DFT results

Q: What does r2SCAN+rVV10 give for C7H6O4S [P21/c]?
A: The CBM effective mass is 5.30 m0.

Task: estimate the r2SCAN+rVV10 result for monoclinic K2CeAg2Se4 [C2/m, #12].
Answer: CBM effective mass 27.00 m0

Task: estimate the r2SCAN+rVV10 result for rhombohedral Li3TeSe3Cl [R3m, #160].
Answer: CBM effective mass 0.42 m0

Task: estimate the r2SCAN+rVV10 result for monoclinic Rb3Ce2ScS6 [C2/m, #12].
Answer: CBM effective mass 0.91 m0

Task: estimate the r2SCAN+rVV10 result for monoclinic MgPaBr6 [C2/m, #12].
Answer: CBM effective mass 9.10 m0

Q: What does DFT-r2SCAN give for monoclinic Pb4FeSb6S14 [P21/c, #14]?
A: The CBM effective mass is 0.70 m0.

Task: estimate the DFT-r2SCAN result for LuCrO4Cl [C2/m].
Answer: CBM effective mass 2.80 m0

Q: What does r2SCAN+rVV10 give for Sr3Ce2ThP6 [C2/m]?
A: The CBM effective mass is 45.00 m0.

Q: What does DFT-r2SCAN give for full-Heusler Fe2TaAl [Fm-3m]?
A: The CBM effective mass is 1.20 m0.

Task: estimate the r2SCAN+rVV10 result for monoclinic In3ThCl7 [Cm, #8].
Answer: CBM effective mass 0.93 m0

Q: What does r2SCAN+rVV10 give for monoclinic Al3AsTe3 [Cm, #8]?
A: The CBM effective mass is 0.35 m0.

Q: What does r2SCAN+U give for TlMo(AsO4)2 [P-1]?
A: The CBM effective mass is 3.60 m0.